Formula & Symmetry & System & observed & Theory & Remark & Result \\
\hline
cubic BaSnO$_{3}$ & - & Si substitutional on Sn (Si$_{Sn}$), x_Si = 12.5% & undoped BaSnO3 (perovskite, Pm-3m): band gap = 3.0 eV (approximate) & rev-vdW-DF2 & - & calculated maximum gap around the Fermi energy 0.469 eV; calculated energy of the lowest unoccupied state relative to the highest occupied state 0.469 eV \\
AgCu$_{3}$Au$_{4}$Sn$_{4}$(010) surface & C2/m, monoclinic & 6.5 Å thick film & - & DFT (r2SCAN) & - & ⟨d$_{NN}$⟩ 2.732 Å; film thickness (nucleus to nucleus) 4.063 Å; minimum nearest-neighbour distance 2.646 Å \\
Li$_{2}$NbVSe$_{4}$ & P$\bar{6}$m2, hexagonal & - & - & PBEsol+D3(BJ)-ATM & - & calculated maximum gap around the Fermi energy 0.381 eV; calculated energy of the lowest unoccupied state relative to the highest occupied state 0.381 eV \\
K$_{2}$Mn$_{3}$S$_{4}$ & P2/c, monoclinic & neutral interstitial H atom (H$_{i}$), calculated in a cell of 36 atoms & - & DFT (PBEsol) & not the ground state; doubtful: the moment doesn't fit the electron count, so bands are partly filled on this k-mesh & calculated energy of the lowest unoccupied state relative to the highest occupied state 0.000 eV \\
Sc$_{2}$Cr$_{2}$CSi$_{2}$(100) surface & C2/m, monoclinic & 12.7 Å thick film & - & DFT (PBEsol) & - & D(E) averaged from about 0.2 eV below to about 0.2 eV above E$_{F}$ 0.596 states/eV per atom; DOS spin polarization near E$_{F}$ 13.79 % \\
MgIn4Ga4 & I4/mmm & - & - & DFT (PBEsol) & - & V/N 21.6 Å³/atom \\
Hf$_{2}$InN & P6$_{3}$/mmc, hexagonal & Zr substitutional on Hf (Zr$_{Hf}$), substituted fraction x = 1/16 & - & DFT (r2SCAN) & - & D(E) averaged from about 0.4 eV below to about 0.4 eV above E$_{F}$ 0.337 states/eV per atom \\
MgLa$_{3}$Al$_{2}$ & P$\bar{3}$m1, trigonal & - & - & r²SCAN+D4 & - & D(E) averaged from about 0.4 eV below to about 0.4 eV above E$_{F}$ 0.679 states/eV per atom \\